When V2CAs (P63/mmc, No. 194) (geometry optimized at the r²SCAN level) is calculated with LAK + Boltzmann transport with a constant mean free path (remark: the same calculation in r2SCAN missed its lab check), the ordinary Hall effect (OHE) coefficient in a weak a-axis magnetic field at 295 K (negative for electrons) is -0.924 ×10⁻¹⁰ m³/C, the ordinary Hall coefficient R0 in the low-field limit (T = 295 K, H ∥ c, negative for electrons) is -2.94 ×10⁻¹⁰ m³/C and the ordinary Hall coefficient R0 in the weak-field limit at 295 K, averaged over directions (negative for electron-like carriers) is -1.59 ×10⁻¹⁰ m³/C.
When a surface Mg atom (bonded to 5 O, and to W of the adsorbate; level with the adsorbate-free surface's top heavy atom) beside intact adsorbed W(CO)6 on bare MgO (100) substrate (0.71 nm⁻² coverage) is calculated with r2SCAN ΔSCF on r2SCAN+rVV10 geometries (remark: its lab check passed, but had no case like this), the XPS chemical shift of Mg 2p3/2 from the substrate component is 0.63 eV, the Mg 2p3/2 XPS shift due to initial-state effects, measured from the substrate's own peak is 0.61 eV and the Mg 2p3/2 core-level shift from the substrate line (final-state part only) is 0.02 eV.
We ran HSE06 ΔSCF on r2SCAN geometries on a Ga atom (with a share of the trapped electrons; neighbours O at 1.89, 1.90 and 1.95 Å; nearest metal Zn at 2.42 Å; 1.75 Å from the defect) at an O vacancy (charge 0; the missing O was bonded to 1 In, 1 Ga and 1 Zn; nearest metals Zn at 1.7 Å, Ga at 1.7 Å, In at 2.5 Å, Ga at 2.6 Å and In at 2.9 Å) in amorphous form of InGaZnO4 (remark: not checked against measurements; a learned potential made the glass; includes a lasting rearrangement of the glass) and found that its core-electron binding energy shift ΔCEBE of Ga 2p from the Ga mean in the defect-free film is -1.00 eV.
When P(Sn) in rutile SnO2 (defect charge +1, conc. 1E20 cm-3, w/o free-carrier scattering, directional avg.) is calculated with HSE06 (partly with r2SCAN force constants) + T-matrix and Boltzmann transport (remark: the same calculation in r2SCAN missed its lab check on dopants that give free carriers; the defect's scattering is probably a little low), the κL (300 K, boundary MFP 20 nm) is 10.1 W m-1 K-1, the κL (300 K, boundary MFP 100 nm) is 17.9 W m-1 K-1 and the κL (300 K, boundary MFP 1000 nm) is 28.1 W m-1 K-1.
We ran dielectric-dependent range-separated hybrid r2SCAN on a vacancy of N beside a vacancy of N in free-standing monolayer h-BN and found that its favored charge state with the Fermi energy at the gap centre is 0.00 e, its highest accessible stable charge state q is 1 e and its most negative thermodynamically stable charge is -1 e.
We ran B2GP-PLYP-D3(BJ)//ωB97X-D3(BJ) on the gas-phase dissociative ionization e⁻ + Et2S → CH3CH2SCH2⁺ + CH3 + 2 e⁻ (parent molecule: diethyl sulfide) (remark: not checked against measurements) and found that its thermochemical threshold at 0 K is 10.16 eV.
We ran rev-vdW-DF2 on the dissociation of adsorbed CH3CHC(O)CHC into adsorbed CH2CHC(O)CHC and H on Ru(0001) (remark: not checked against measurements) and found that its ΔEr (each adsorbed species calculated separately) is -0.43 eV.
When monoclinic HfO2 (P21/c) (epitaxially strained to the (011) plane of the polar phase at +2% biaxial strain, in its own lowest-energy orientation) is calculated with DFT-LDA (remark: not checked against measurements), the energy above the polar Pca2_1 film is 21.4 meV per formula unit.
When the Σ9(552)/(-1-12)[1-10] asymmetric tilt grain boundary of fcc rhodium is calculated with r2SCAN meta-GGA (remark: not checked against measurements), the work of separation (W_sep) is 3.88 J/m2.
We ran ωB97M-V/SMD//B3LYP-D4 with no outer waters on aqueous C6H21N4³⁺ (singlet, protonated at amine N ×3; ligand, in any protonation state: triethylenetetramine) and found that its IAO charge on the most negative donor atom is -0.54 e and its highest IAO charge on any H atom is 0.400 e.
We ran rev-vdW-DF2 on the reaction Ir(hfac)* + O* → Ir(CF3C(O)CC(CF3)O)* + OH* on Ir(211) (hfac: hexafluoroacetylacetonate) (remark: this method missed its lab check) and found that its activation energy relative to the separately adsorbed reactants is 1.38 eV.
We ran r2SCAN ΔSCF on r2SCAN+rVV10 geometries on a surface O atom (bonded to Si, and to Hf of the adsorbate; 0.4 Å below the adsorbate-free surface's top heavy atom) beside the adsorbed product of the step Hf-O-H* + SiCl4 → Hf-O-SiCl3* + HCl (earlier: HfCl4 binds at O-H and loses Cl as HCl, then H2O replaces the grafted group's Cl with OH, releasing HCl (three times)) on α-cristobalite SiO2(101) with 4.9 single silanols per nm² (coverage 0.61 per nm²) (remark: its lab check passed, but had no case like this; the product may have lower forms) and found that its EB(O 1s) (adsorbate-free surface E_vac = 0, calibrated to one experimental line) is 537.25 eV, its XPS chemical shift of O 1s from the substrate component is -0.72 eV, its O 1s XPS shift due to initial-state effects, measured from the substrate's own peak is -0.14 eV and its O 1s core-level shift from the substrate line (final-state part only) is -0.58 eV.
We ran PBE0-D3(BJ)//ωB97X-D3(BJ) on the gas-phase dissociative ionization e⁻ + Hf(EtCp)(NMe2)3 → Hf(NMe2)3 + EtCp⁺ + 2 e⁻ (remark: not checked against measurements; a ground state's spin is unsure) and found that its thermochemical threshold at 0 K is 12.00 eV.
When the gas-phase dissociative ionization e⁻ + TaMeCl2 → TaMeCl + Cl⁺ + 2 e⁻ is calculated with PBE0-D3(BJ)//ωB97X-D3(BJ) (remark: not checked against measurements; a ground state's spin is unsure), the thermochemical threshold at 0 K is 18.05 eV.
When the gas-phase dissociative electron attachment e⁻ + Ir(acac)3 → Ir(acac)2⁻ + acac (acac: acetylacetonato) is calculated with PBE0-D3(BJ)//ωB97X-D3(BJ) (remark: not checked against measurements), the thermochemical threshold at 0 K is 2.22 eV.
When aqueous-phase scission of the yttrium–oxygen bond in YF2(H2O)-OY(OH)2(H2O) (a molecular model for Y2O3) by HF (pathway with the entering group first bound to the metal, at 1 M etchant with 3 more explicit waters) is calculated with ωB97M-V/SMD//B3LYP-D4 (remark: this method missed its lab check; the metal has fewer neighbors than in many solids, so may react far more easily than its film; the metal may hold too few waters; ωB97M-V's barriers on metals are below measured ones; forms with a further bridge, which can be much lower, were left out), the gas-phase electronic energy component of the Gibbs free energy of activation at 25 °C is 62.4 kJ/mol, the continuum solvation term of the activation Gibbs energy ΔG‡ at 25 °C is -12.5 kJ/mol, the zero-point correction to the Gibbs free energy barrier at 25 °C is -4.3 kJ/mol, the finite-temperature enthalpy correction to the Gibbs free energy barrier (without ZPVE) at 25 °C is -2.4 kJ/mol and the −TΔ‡S (25 °C) is 3.7 kJ/mol.